According to HSE06 hybrid DFT, hohmannite (Fe2O(SO4)2·8H2O) in P-1 has a computed E$_{g}$^dir of 4.12 eV.
According to HSE06 hybrid DFT, K4CuSi2O7 in P-1 has a computed E$_{g}$^dir of 3.84 eV.
According to HSE06 hybrid DFT, Cu$_{2}$CeLaO$_{2}$Te$_{2}$ in P4mm has a computed E$_{g}$^dir of 2.15 eV.
According to HSE06 hybrid DFT, Au$_{2}$ZnO$_{4}$ in I4$_{1}$/amd has a computed E$_{g}$^dir of 3.13 eV, a computed band gap with SOC of 2.53 eV and a computed direct band gap with SOC of 3.13 eV.